First-principles data

We ran HSE06+D3(BJ) on a regular Sn-Al bond near the interface of amorphous Al2O3 on SnO(001) (0.7 angstroms inside the SnO from interface 1) (remark: one site in one model; shallow levels aren't counted) and found that its equilibrium defect charge state across the full band gap of SnO is 0.00 e.